{"formula": "IrAgZnGa", "sg": "F-43m", "xc": "DFT-PBEsol", "atomic volume [Å^3/atom]": 14}